Calculated properties

* non-crystalline In–Ga–Zn oxide with [In]:[Ga]:[Zn] = 5:1:6, In atom (bonded to 4 O; 3.43 Å from the defect) at an O vacancy holding one H (charge -1; as H on metal; the missing O was bonded to 2 In and 2 Zn; nearest metals Zn at 1.8 Å, In at 2.0 Å, Zn at 2.3 Å, In at 2.7 Å and In at 3.7 Å): r2SCAN (remark: such values missed their lab check, which had only other elements; a learned potential made the glass; it may ionize in a larger cell; metals trap two of the electrons, and in HSE06 such forms are almost never as stable as charge +1; the sign means little, as η is near 1) ¹¹⁵In nuclear quadrupole coupling constant (C_Q) -226 MHz, quadrupolar asymmetry 0.90
* isolated neutral Lu–Au atom pair, lowest electronic state found, relative to the separate atoms: scalar-relativistic ωB97M-V (remark: not checked against measurements) interatomic potential at 1.6 Å 17.74 eV, interatomic potential at 1.8 Å 5.659 eV, interatomic potential at 2 Å 0.307 eV, interatomic potential at 2.2 Å -2.066 eV
* the gas-phase dissociative ionization e⁻ + NI3 → NI2 + I⁺ + 2 e⁻: r2SCAN-D4//ωB97X-D3(BJ) (remark: not checked against measurements) thermochemical threshold E_th(0 K) 11.11 eV
* TiSi [Pnma], free-standing 0.54 nm thick (010) film, 3 atomic layers, 300 K, current along [001]: RPBE on rescaled r2SCAN geometries (remark: not checked against measurements) ballistic conductance per unit width 2.26 G₀/nm, Sharvin conductance per unit cross section G_Sh/A 0.319 ×10¹⁵ S/m², ballistic G/A as a fraction of the bulk value 1.36, (σ/τ)/(σ/τ)_bulk at equal constant τ 1.00